{"compound": "(0001)-oriented Co1 Mg1 O3 surface", "space_group": "R-3, rhombohedral", "system": "film thickness 13.5 Å", "method": "r²SCAN", "vacuum work function [eV]": 7.15}
{"compound": "(110)-oriented Ca4 La1 Se5 surface", "space_group": "I4/mmm, tetragonal", "system": "film thickness 8.9 Å", "method": "vdW-DF", "vacuum work function [eV]": 2.31}
{"compound": "Mg6Pt2Ag", "space_group": "P-3m1", "system": "(10-10) surface, 11.9 Å film", "method": "HSE06", "vacuum work function [eV]": 3.73}
{"compound": "(100)-oriented Al1 Pb2 Ti5 surface", "space_group": "I4/mcm, tetragonal", "system": "film thickness 10.6 Å", "method": "r2SCAN+SOC", "vacuum work function [eV]": 4.32}
{"compound": "(101)-oriented Bi2 Ti1 surface", "space_group": "I4/mcm, tetragonal", "system": "film thickness 6.7 Å", "method": "r2SCAN+rVV10", "vacuum work function [eV]": 4.23}
{"compound": "PdNiSb", "space_group": "F-43m", "system": "(110) surface, 6.2 Å film", "method": "r²SCAN", "vacuum work function [eV]": 4.72}
{"compound": "(001)-oriented Al3 Si2 Y2 surface", "space_group": "C2/m, monoclinic", "system": "film thickness 19.3 Å", "method": "mBEEF", "vacuum work function [eV]": 3.85}
{"compound": "(100)-oriented Sn2 Y1 Zn1 surface", "space_group": "P4/nmm, tetragonal", "system": "film thickness 6.5 Å", "method": "HSE06", "vacuum work function [eV]": 4.22}
{"compound": "ScAu", "system": "(110) film, about 14 Å thick, with Mn for the outermost Sc", "method": "HSE06", "vacuum work function [eV]": 4.01}
{"compound": "(101)-oriented Ga8 Sn1 surface", "space_group": "I4/mmm, tetragonal", "system": "film thickness 8.0 Å", "method": "rVV10", "vacuum work function [eV]": 4.29}
{"compound": "(10-10)-oriented Mg1 Sr5 surface", "space_group": "P-62m, hexagonal", "system": "film thickness 12.1 Å", "method": "HSE06", "vacuum work function [eV]": 2.53}
{"compound": "(11-20)-oriented As2 In5 Sb3 surface", "space_group": "R-3m, rhombohedral", "system": "film thickness 8.2 Å", "method": "r²SCAN", "vacuum work function [eV]": 4.66}
{"compound": "(110)-oriented Ir4 Sc3 Ti1 surface", "space_group": "P4/mmm, tetragonal", "system": "film thickness 4.4 Å", "method": "r2SCAN+SOC", "vacuum work function [eV]": 3.98}
{"compound": "Al1 Si2 Zr2", "system": "film with its surfaces parallel to the (100) planes, film thickness ~8 Å, plane indexed on the ordered lattice", "method": "N12-SX", "vacuum work function [eV]": 4.15}
{"compound": "(010)-oriented C5 Ta2 Ti3 surface", "space_group": "Immm, orthorhombic", "system": "film thickness 8.7 Å", "method": "r2SCAN+D3(BJ)-ATM", "vacuum work function [eV]": 3.85}
{"compound": "(110)-oriented Ir1 Mg1 Sc2 surface", "space_group": "Fm-3m, cubic", "system": "film thickness 9.4 Å", "method": "r²SCAN", "vacuum work function [eV]": 3.99}
{"compound": "(110)-oriented Co2 Ge1 Ti1 surface", "space_group": "Fm-3m, cubic", "system": "film thickness 4.1 Å", "method": "r²SCAN", "remark": "doubtful", "vacuum work function [eV]": 4.23}
{"compound": "(10-10)-oriented Bi2 Hg1 surface", "space_group": "P-3m1, trigonal", "system": "film thickness 7.8 Å", "method": "LDA", "vacuum work function [eV]": 4.33}
{"compound": "La3Cu4P4O2", "space_group": "I4/mmm", "system": "(101) surface, 3.9 Å film", "method": "r²SCAN", "remark": "doubtful", "vacuum work function [eV]": 4.36}
{"compound": "OsAl", "space_group": "Pm-3m", "system": "(110) surface, 10.6 Å film", "method": "r²SCAN", "vacuum work function [eV]": 4.94}
{"compound": "(110)-oriented Co1 Cu2 Ru1 Ti4 surface", "space_group": "P4mm, tetragonal", "system": "film thickness 4.3 Å", "method": "r²SCAN", "remark": "doubtful", "vacuum work function [eV]": 4.31}
{"compound": "ZrTiAs2", "space_group": "P-3m1", "system": "(11-20) surface, 5.5 Å film", "method": "PBEsol", "vacuum work function [eV]": 4.16}
{"compound": "(010)-oriented Ni13 V2 surface", "space_group": "P-1, triclinic", "system": "film thickness 11.4 Å", "method": "r²SCAN", "vacuum work function [eV]": 4.62}
{"compound": "Mo1 Ni2", "system": "film with its surfaces parallel to the (001) planes, ~8 Å slab cut parallel to {0001} of the hexagonal parent structure, with Pt occupying the outermost Ni sites", "method": "LDA", "vacuum work function [eV]": 5.52}